Formula  Symmetry  Theory  Result
TaVNiIr  Pmmm  DFT (r2SCAN)  mean Bader charge (Ta) 1.13 e; mean Bader charge (V) 0.97 e; mean Bader charge (Ni) -0.53 e; mean Bader charge (Ir) -1.57 e
rhombohedral Sr<sub>5</sub>Al<sub>9</sub>  R-3m  DFT (r2SCAN)  mean Bader charge (Sr) 1.24 e; mean Bader charge (Al) -0.69 e
trigonal HfZr<sub>3</sub>Sn<sub>2</sub>C<sub>2</sub>  P3m1  DFT (r2SCAN)  mean Bader charge (Hf) 1.67 e; mean Bader charge (Zr) 1.60 e; mean Bader charge (Sn) -1.00 e; mean Bader charge (C) -2.23 e
Cr5Rh  Cmmm  DFT (r2SCAN)  mean Bader charge (Cr) 0.25 e; mean Bader charge (Rh) -1.24 e